DFT results

When NH₂ on the bare (010) surface of orthorhombic NiSi (Pnma, b the shortest lattice parameter) (coverage 0.89 per nm², intact) is calculated with rev-vdW-DF2 (remark: may include a relaxation of the slab itself; the thin slab distorts; the surface is metastable, as it has a lower form), the shortest bond from adsorbate N to surface Si is 1.72 Å.